Computed values

| Compound | Case | Theory | Result |
|---|---|---|---|
| gaseous Co(MeCp)(CO)2⁺ | doublet, cation of: dicarbonyl(methylcyclopentadienyl)cobalt | ωB97X-D3(BJ) | shortest Co-C distance (center to ligand) 1.857 Å; longest Co-C distance (center to ligand) 2.140 Å; C-Co-C angle 101 degrees; C-Co-MeCp angle 126 degrees |
| gaseous CoCp(C2H4)(CO) | - | PBE0-D3(BJ) | shortest Co-C distance (centre to ligand) 1.720 Å; longest Co-C distance (centre to ligand) 2.091 Å; intrinsic atomic orbital charge on the central Co 0.77 e; Bader charge on the central Co 0.64 e |